DFT results

When NaCaSiTe3 in #12 is calculated with derived from HSE06, and from the study of doping limits (r2SCAN, against HSE06's band edges), the separation of the n-type and p-type Fermi-level pinning energies is 0.58 eV.
We ran derived from HSE06, and from the study of doping limits (r2SCAN, against HSE06's band edges) on Li2ZnSnSe2S2 in #7 and found that its separation of the n-type and p-type Fermi-level pinning energies is 1.19 eV.
We ran derived from HSE06, and from the study of doping limits (r2SCAN+rVV10, against HSE06's band edges) on NaTl5Sr9O12 in #157 and found that its separation of the n-type and p-type Fermi-level pinning energies is 0.83 eV.
We ran derived from HSE06, and from the study of doping limits (r2SCAN, against HSE06's band edges) on MgSc8(SH)6S10 in #5 and found that its separation of the n-type and p-type Fermi-level pinning energies is 0.60 eV.
When Ag2CuAsSe4 in #82 is calculated with derived from HSE06, and from the study of doping limits (r2SCAN+rVV10, against HSE06's band edges), the separation of the n-type and p-type Fermi-level pinning energies is 0.56 eV.
We ran derived from HSE06, and from the study of doping limits (r2SCAN, against HSE06's band edges) on Li2Mg5Ga4Te12 in #1 and found that its separation of the n-type and p-type Fermi-level pinning energies is 0.31 eV.
We ran derived from HSE06, and from the study of doping limits (r2SCAN, against HSE06's band edges) on RbSrCaNF2 in #156 and found that its separation of the n-type and p-type Fermi-level pinning energies is 0.18 eV.
We ran derived from HSE06, and from the study of doping limits (r2SCAN+rVV10, against HSE06's band edges) on Na3ScGe2Se6 in P-31c and found that its separation of the n-type and p-type Fermi-level pinning energies is 1.30 eV.
When MgIn2Se4 in #82 is calculated with derived from HSE06, and from the study of doping limits (r2SCAN, against HSE06's band edges), the separation of the n-type and p-type Fermi-level pinning energies is 1.18 eV.
When LaAg4Sc3S8 in #156 is calculated with derived from HSE06, and from the study of doping limits (r2SCAN, against HSE06's band edges), the separation of the n-type and p-type Fermi-level pinning energies is 0.41 eV.
We ran derived from HSE06, and from the study of doping limits (r2SCAN, against HSE06's band edges) on Li6CdGe3Te2S8 in C2 and found that its separation of the n-type and p-type Fermi-level pinning energies is 0.60 eV.
We ran derived from HSE06, and from the study of doping limits (r2SCAN, against HSE06's band edges) on MgSi2B12 in #8 and found that its separation of the n-type and p-type Fermi-level pinning energies is 0.33 eV.